DFT results

[DFT (r2SCAN)] monoclinic ThSn2O6 (thorium tin oxide) (#12): net magnetic moment = 0.00 μB per atom
[r²SCAN+rVV10] orthorhombic NaLiCdTe2 (sodium lithium cadmium telluride) (#36): net magnetic moment = 0.00 μB per atom
[hybrid DFT (HSE06)] tetragonal Ga2H4P4Zn (#82): net magnetic moment = 0.00 μB per atom
[hybrid DFT (HSE06)] rhombohedral Ba3Lu4O9 (barium lutetium oxide) (#155): net magnetic moment = 0.00 μB per atom
[DFT (r2SCAN)] tetragonal HfPd5Tl2 intermetallic (#139): net magnetic moment = 0.00 μB per atom
[DFT (r2SCAN)] orthorhombic CoRhSi (cobalt rhodium silicide) (#62): net magnetic moment = 0.46 μB per atom
[r²SCAN+rVV10] tetragonal FLaTe (#129): net magnetic moment = 0.00 μB per atom
[r²SCAN+rVV10] RuSbS (P21): net magnetic moment = 0.00 μB per atom
[DFT (r2SCAN)] tetragonal As2SSr4 (#122): net magnetic moment = 0.00 μB per atom
[hybrid DFT (HSE06)] V2O3 (C2/c): net magnetic moment = 0.00 μB per atom
[DFT (r2SCAN)] tetragonal CsIr2Pr3Ru6Sb2Si6 (#115) (remark: 4f moments left out): net magnetic moment = 0.00 μB per atom
[DFT (r2SCAN)] cubic Co6InSnC2 (cobalt indium tin carbide) (#225): net magnetic moment = 0.61 μB per atom
[r²SCAN+rVV10] Rb2ThO3 (C2/m): net magnetic moment = 0.00 μB per atom
[hybrid DFT (HSE06)] tetragonal lithium metathioborate (#122): net magnetic moment = 0.00 μB per atom
[DFT (r2SCAN)] monoclinic Mg2TaN3 (magnesium tantalum nitride) (#14): net magnetic moment = 0.00 μB per atom
[DFT (r2SCAN)] tetragonal Pt2AlO6 (platinum aluminum oxide) (#136) (remark: the magnetic order is undecided): net magnetic moment = 0.08 μB per atom
[r²SCAN+rVV10] cubic Rh2ZnTe (rhodium zinc telluride) (#225): net magnetic moment = 0.00 μB per atom
[DFT (PBEsol)] trigonal B12Hf4Mo4ScSn3 (#164): net magnetic moment = 0.00 μB per atom
[r²SCAN+rVV10] trigonal Na4Zr4In3N2 (sodium zirconium indium nitride) (#156): net magnetic moment = 0.00 μB per atom
[DFT (r2SCAN)] trigonal Cu18Ga9GdIn8O36 (#164) (remark: the magnetic order is undecided): net magnetic moment = 0.10 μB per atom
[DFT (r2SCAN)] rhombohedral BLaN2 (#167): net magnetic moment = 0.00 μB per atom
[DFT (r2SCAN)] tetragonal thorium oxide telluride (#129): net magnetic moment = 0.00 μB per atom
[r²SCAN+rVV10] monoclinic BaY2Hf4S12 (barium yttrium hafnium sulfide) (#12): net magnetic moment = 0.00 μB per atom
[DFT (r2SCAN)] cubic ScNb3C3 (scandium niobium carbide) (#221): net magnetic moment = 0.00 μB per atom